Simulation summary

PBEsol gives Ni3AuCu2Sn2 in Pm ((001) plane strained biaxially by +2.4%) a strain normal to the (001) plane of -2.608 %.
PBE predicts that Co3Cu3Cd2N2 in P-4m2 ((001) plane strained biaxially by +1.6%) has a strain normal to the (001) plane of -1.512 %.
PBEsol gives rutile tin(IV) oxide ((001) plane strained biaxially by +1.2%) a strain normal to the (001) plane of -0.802 %.
PBE predicts that Y2RhZn in P4/mmm ((001) plane strained biaxially by -3%) has a strain normal to the (001) plane of 3.734 %.
PBEsol predicts that LaRu2Cd2B in P4/mmm (+1.5% biaxial strain in the (001) plane) has a strain normal to the (001) plane of -1.385 %.
PBEsol predicts that tetragonal YOCl in P4/nmm (+3% biaxial strain in the (001) plane) has a strain normal to the (001) plane of -3.614 %.
LDA gives Li2SrGeS4 in I-42m ((001) plane strained biaxially by -1.6%) a strain normal to the (001) plane of 1.832 %.
r²SCAN predicts that In3GaTe4 in I422 ((001) plane strained biaxially by +1%) has a strain normal to the (001) plane of -0.427 %.
PBEsol predicts that sodium iron arsenide in P4/nmm ((001) plane strained biaxially by -1.2%) has a strain normal to the (001) plane of 1.274 %.
PBE predicts that tetragonal CuMnAs in P4/nmm ((001) plane strained biaxially by -3%) has a strain normal to the (001) plane of 2.160 %.
PBE predicts that SnSi4Ge5 in I-4m2 (-1.2% biaxial strain in the (001) plane) has a strain normal to the (001) plane of 0.866 %.
r²SCAN gives Zn2SSe in P-4m2 ((001) plane strained biaxially by +0.75%) a strain normal to the (001) plane of -0.901 %.
PBE predicts that aluminum orthotantalate in I4_1md ((001) plane strained biaxially by +1.5%) has a strain normal to the (001) plane of -0.875 %.
PBEsol predicts that RuIrGeSi in P4mm ((001) plane strained biaxially by -0.5%) has a strain normal to the (001) plane of 0.547 %.
PBEsol gives Ca6SnGeO2 in P4/mmm (-1.2% biaxial strain in the (001) plane) a strain normal to the (001) plane of 0.653 %.
PBEsol gives CaLa2S4 in I-42d (+1% biaxial strain in the (001) plane) a strain normal to the (001) plane of -0.654 %.
LDA gives CoNiCu2 in P4mm (-3.6% biaxial strain in the (001) plane) a strain normal to the (001) plane of 4.631 %.
PBE gives CuAu-I ordered InGaAs2 in P-4m2 ((001) plane strained biaxially by +1.5%) a strain normal to the (001) plane of -1.496 %.
PBEsol predicts that CuAu-ordered Ga2PAs in P-4m2 ((001) plane strained biaxially by -2%) has a strain normal to the (001) plane of 1.763 %.
PBEsol predicts that LaCuOS in P4/nmm (-2% biaxial strain in the (001) plane) has a strain normal to the (001) plane of 2.196 %.
PBEsol gives K3ZnH5 in I4/mcm (-1.5% biaxial strain in the (001) plane) a strain normal to the (001) plane of 0.960 %.
PBEsol predicts that Sr2TiSnO6 in I4/m ((001) plane strained biaxially by +1%) has a strain normal to the (001) plane of -0.680 %.
PBEsol gives Mo4MnFeB4 in P4/m ((001) plane strained biaxially by +2%) a strain normal to the (001) plane of -1.585 %.
PBE predicts that tetragonal perovskite strontium hafnium oxide ((001) plane strained biaxially by -2.4%) has a strain normal to the (001) plane of 1.321 %.
PBE predicts that InGa3Al2N6 in P-4m2 ((001) plane strained biaxially by +1.5%) has a strain normal to the (001) plane of -1.692 %.
PBE gives TiNbN2 in P4/mmm (+0.75% biaxial strain in the (001) plane) a strain normal to the (001) plane of -0.310 %.
PBEsol predicts that Mn5CdSe in P4/mmm ((001) plane strained biaxially by +1.6%) has a strain normal to the (001) plane of -1.670 %.
PBEsol predicts that kesterite copper zinc tin selenide ((001) plane strained biaxially by +2.4%) has a strain normal to the (001) plane of -3.102 %.
PBEsol predicts that In5N2P2As in I-4m2 (+1% biaxial strain in the (001) plane) has a strain normal to the (001) plane of -1.291 %.
PBEsol predicts that Ba3ZrTi2O9 in P4mm ((001) plane strained biaxially by +2.25%) has a strain normal to the (001) plane of -1.646 %.
PBEsol predicts that InScN2 in P-4m2 (+0.5% biaxial strain in the (001) plane) has a strain normal to the (001) plane of -0.745 %.
PBE gives Sr3ZrTi2O9 in P4/mmm ((001) plane strained biaxially by +1.5%) a strain normal to the (001) plane of -0.772 %.